RPBE//rev-vdW-DF2 gives PO* dissociation to O* and P* on the Co(0001) surface an activation barrier from the adsorbed reactant of 0.91 eV. PBE0-D3(BJ)//ωB97X-D3(BJ) predicts that the gas-phase ion-pair formation e⁻ + Al(C5Me5) → Al⁺ + C5Me5⁻ + e⁻ (remark: not checked against measurements) has a thermochemical threshold energy at 0 K of 8.62 eV.